Calculated properties

rSCAN run on Sn2Ge3Si7 (Pm), Ga substituting for Ge (site 2 of 3), 1 in 6 finished: computed width of the largest electronic gap close to EF = 0.370 eV, computed ε(lowest unoccupied) − ε(highest occupied) = 0.000 eV